Task: estimate the DFT-r2SCAN result for Pt2Te (C2/m, no. 12).
Answer: interband ε2 at 0.5 eV 91, interband ε2 at 0.75 eV 70, interband ε2 at 1 eV 48, interband ε2 at 1.25 eV 33, interband ε2 at 1.5 eV 28 and interband ε2 at 2 eV 21

Task: estimate the DFT-r2SCAN result for Ir3GaAl2 (P4/mmm, no. 123).
Answer: absorption cross section per particle volume (C_abs/V) for a small sphere immersed in water, 400 to 700 nm 15 μm²/μm³ and absorption cross section per particle volume (C_abs/V) for a small sphere immersed in water, 700 to 1350 nm 6.3 μm²/μm³

Task: estimate the DFT-r2SCAN result for Ca2Cu3Zn4 (Fmmm, no. 69).
Answer: absolute value of the nuclear quadrupole coupling constant of zinc 8.23 MHz and highest NQR transition frequency for Zn 2.21 MHz

Q: What does DFT-r2SCAN give for Ti3Bi (Pm-3n, no. 223)?
A: The Ti 3d electron count per atom (filled states) is 3.0, the Ti 3d-band center vs. EF (occupied states) is -1.30 eV, the Bi 6s electron count per atom (filled states) is 1.6, the Bi 6s-band center vs. EF (occupied states) is -12.16 eV, the Bi 6p electron count per atom (filled states) is 3.8 and the Bi 6p-band center vs. EF (occupied states) is -4.03 eV.

Task: estimate the DFT-r2SCAN result for Y2CoPt3Ge4 (P-4m2).
Answer: electric field gradient Vzz at Y 2.88 ×10²¹ V/m², yttrium electric field gradient (EFG) asymmetry parameter 0.08, electric field gradient Vzz at Co -1.91 ×10²¹ V/m², cobalt electric field gradient (EFG) asymmetry parameter 0.00, absolute value of the nuclear quadrupole coupling constant of cobalt 19.4 MHz and highest NQR transition frequency for Co 4.16 MHz

Task: estimate the DFT-r2SCAN result for Sc3SeS3 (I4132, no. 214).
Answer: interband ε2 at 3 eV 8.2 and interband ε2 at 5 eV 7.2

Task: estimate the DFT-r2SCAN result for ε-Fe5Al8.
Answer: volume scaling exponent of the magnetic moment 1.14 and bulk modulus under hydrostatic loading 132 GPa

Task: estimate the r2SCAN+rVV10 result for Ba2GaTiTe5 (Cmc21, no. 36).
Answer: mean energy of the filled titanium 3d states measured from the valence band edge -1.56 eV, Te 5s electron count per atom (filled states) 1.8, mean energy of the filled tellurium 5s states measured from the valence band edge -10.84 eV, Te 5p electron count per atom (filled states) 4.8 and mean energy of the filled tellurium 5p states measured from the valence band edge -2.36 eV

Task: estimate the DFT-r2SCAN result for SrCa4Pd (Immm, no. 71).
Answer: Sr 4d contribution to N(EF) in states per eV per Sr atom 1.10, Ca 3d contribution to N(EF) in states per eV per Ca atom 0.53 and Pd 4d contribution to N(EF) in states per eV per Pd atom 0.13

Task: estimate the DFT-r2SCAN result for MgAg5Sb (P4/mmm, no. 123).
Answer: E_f 0.02 eV atom⁻¹

Task: estimate the DFT-r2SCAN result for TiTaNiAu (P4mm, no. 99).
Answer: electric field gradient Vzz at Ti 1.48 ×10²¹ V/m², titanium electric field gradient (EFG) asymmetry parameter 0.00, absolute value of the nuclear quadrupole coupling constant of titanium 8.82 MHz, highest NQR transition frequency for Ti 1.89 MHz, electric field gradient Vzz at Ta 15.1 ×10²¹ V/m² and tantalum electric field gradient (EFG) asymmetry parameter 0.00

Q: What does r2SCAN+rVV10 give for Cs6K3GaSb4 (P63/mmc, no. 194)?
A: The compression modulus is 16 GPa.

Q: What does r2SCAN+U give for Fe7(AsO4)6 (P-1, no. 2)?
A: The volume scaling exponent of the magnetic moment is 0.07 and the bulk modulus under hydrostatic loading is 99.0 GPa.

Task: estimate the DFT-r2SCAN result for LaP3O9·3H2O (P-6, no. 174).
Answer: B/G 1.94, vl 4.95 km/s, transverse speed of sound 2.73 km/s, average sound velocity 3.05 km/s, θD 409 K and κL,min 1.2 W/(m·K)

Q: What does DFT-r2SCAN give for LiSr2AlSi2 (Ibam, no. 72)?
A: The average Bader charge of Li is 0.84 e, the average Bader charge of Sr is 1.32 e, the average Bader charge of Al is 1.51 e and the average Bader charge of Si is -2.50 e.

Task: estimate the DFT-r2SCAN result for Mg3Ag2Al4 (C2/m).
Answer: D(EF) 0.28 per eV per atom

Task: estimate the DFT-r2SCAN result for Fr2AgInF6 (Fm-3m, no. 225).
Answer: energy offset between the first and second valence bands 0.00 eV

Q: What does r2SCAN shifted to the HSE06 gap give for MgSn(BO3)2 (R-3, no. 148)?
A: The long-wavelength refractive index is 1.74, the electronic dielectric constant is 3.04, the refractive index n (λ = 589 nm) is 1.76, the zero-frequency electronic birefringence Δn(0) is 0.082, the optical anisotropy Δn (589 nm) is 0.086 and the constringence is 63.

Q: What does DFT-HSE06 give for K2Mn(SeO3)2 (R-3m)?
A: The theoretical direct band gap is 4.95 eV.

Q: What does DFT-r2SCAN give for NaZnO (C2/m, no. 12)?
A: The average electron effective mass is 0.57 m0.

Q: What does r2SCAN+rVV10 give for K3Bi3PuS8 (R-3m)?
A: The average Bader charge of K is 0.82 e, the average Bader charge of Bi is 1.39 e, the average Bader charge of Pu is 1.94 e and the average Bader charge of S is -1.07 e.

Q: What does DFT-r2SCAN give for LaPdZn11 (C2/m, no. 12)?
A: The plasma energy ħω_p is 4.79 eV, the square root of the mean-square Fermi velocity is 6.45 ×10⁵ m/s, the resistivity–mean free path product (ρλ) is 15.2 ×10⁻¹⁶ Ω m², the min. plasma freq. is 4.16 eV, the highest plasma frequency ωp in any direction is 5.56 eV and the product of bulk resistivity and mean free path (ρ0λ) along the optimal axis is 12.6 ×10⁻¹⁶ Ω m².

Task: estimate the DFT-r2SCAN result for LiMnRuO6 (C2).
Answer: theoretical band gap 0.31 eV

Q: What does DFT-r2SCAN give for Sr2RuTaO6 (C2/m)?
A: The Curie transition temperature is 268 K, the mean-field estimate of the ordering temperature is 344 K, the θCW is 344 K and the magnon energy bandwidth is 274 meV.

Q: What does r2SCAN shifted to the HSE06 gap give for InAsF6 (R-3, no. 148)?
A: The no(589 nm) is 1.65 and the refractive index nc at 589 nm is 1.66.

Q: What does DFT-r2SCAN give for WRuZn (P4/nmm, no. 129)?
A: The electric field gradient Vzz at Zn is -3.75 ×10²¹ V/m², the zinc electric field gradient (EFG) asymmetry parameter is 0.00, the absolute value of the nuclear quadrupole coupling constant of zinc is 11.1 MHz and the highest NQR transition frequency for Zn is 3.32 MHz.

Q: What does DFT-HSE06 give for YSbTe (Pnma, no. 62)?
A: The theoretical band gap is 0.47 eV.

Task: estimate the r2SCAN+rVV10 result for Ni2VTe2Se (P21/m, no. 11).
Answer: mean atomic volume 21.3 Å^3/atom

Task: estimate the DFT-r2SCAN result for Ba2Ca3Zn2 (Cmmm, no. 65).
Answer: average atomic basin volume of barium from Bader analysis 42.4 Å³, average atomic basin volume of calcium from Bader analysis 27.6 Å³ and average atomic basin volume of zinc from Bader analysis 46.3 Å³

Q: What does DFT-r2SCAN give for Ba2Pd5P (I4mm)?
A: The average atomic basin volume of barium from Bader analysis is 25.8 Å³, the average atomic basin volume of palladium from Bader analysis is 22.3 Å³ and the average atomic basin volume of phosphorus from Bader analysis is 16.6 Å³.

Task: estimate the DFT-r2SCAN result for Ti2Au8Al (Immm, no. 71).
Answer: interband ε2 at 3 eV 21 and interband ε2 at 5 eV 7.7

Task: estimate the r2SCAN+U result for FeInF6 (P-31c, no. 163).
Answer: average atomic basin volume of iron from Bader analysis 7.2 Å³, average atomic basin volume of indium from Bader analysis 11.1 Å³ and average atomic basin volume of fluorine from Bader analysis 14.4 Å³